Calculated properties

α-cristobalite SiO₂(101) slab bearing 4.9 single silanols (≡Si-OH) per square nanometer of surface, band of the Ru-C stretch of CH2 bonded to C and Ru (mixed with the skeletal bend at C bonded to three C and Ru; 2 modes per cell) at the reacting site after the step O-H* + Ru(EtCp)(dmpd) → O-Ru(dmpd)* + EtCpH (dmpd = 2,4-dimethylpentadienyl), simulation cell of 1.6 nm² by rev-vdW-DF2 (remark: the product may have lower forms) → d_avg of the bonds involved in the stretching mode 2.108 Å
HfO₂ (space group Pca2₁), Si_Hf-Mg_Hf pair, charge -1, spin 1/2, about C1 symmetry, nucleus: Hf with 7 O at 2.09 to 2.22 Å, 3.58 Å from the atom with the most spin by HSE (remark: this charge is never the stable one; the electron may be partly the host's own; the isotropic part lacks core polarization) → isotropic hyperfine coupling constant of ¹⁷⁷Hf -7.43 MHz, dipolar ¹⁷⁷Hf hyperfine coupling constant T (A∥ = a_iso + 2T) 0.26 MHz
an O vacancy with added NH near the interface of nitrided SiO2 on the polar faces of 4H-SiC, 0.9 Å into the amorphous SiO2 from interface 1, the Si face, (0001), of 4H-SiC against nitrided SiO2 by r²SCAN (remark: one site in one model; the passivant doesn't stay bonded at the defect; includes a wider rearrangement of the stack; its rebonding leaves an atom further out short of a bond; not checked against measurements) → NH-radical binding energy (bound if >0), q = +2 before and after binding 7.81 eV, NH-radical binding energy (bound if >0), q = +1 before and after binding 7.25 eV, binding energy (positive if bound) relative to a free NH radical (Fermi level at the VBM of 4H-SiC) 7.55 eV
Si dangling bond (backed by one Ge, one O and one Si) near the interface of HfO₂/SiO₂ on Si₀.₅Ge₀.₅(001) strained to Si, 0.7 Å into the Si0.5Ge0.5 from interface 1, the upper (001) face of Si0.5Ge0.5 against SiO2, total charge +1, reaction: Si-H + H in a bond of the channel → bare Si + H2 by r2SCAN + harmonic transition-state theory (remark: one path at one site in one model; only H's modes are counted; no tunnelling; the same calculation in HSE06 missed its lab check) → kf,H/kf,D at 125 °C 2.4, kf,H/kf,D at 400 °C 1.8, KIE (kH/kD) of the reverse reaction at 125 °C 2.3, KIE (kH/kD) of the reverse reaction at 400 °C 2.1